| Formula | Case | Functional | Remark | Energy of the segregated solute minus that of the solute on a substitutional site in bulk Au [eV] |
|---|---|---|---|---|
| fcc Au symmetric tilt Σ5 (210)/[001] GB with S solute | replacing Au at the most open boundary site, coverage of one solute atom per 0.76 nm² | DFT (r2SCAN) | this method missed its lab check | -0.57 |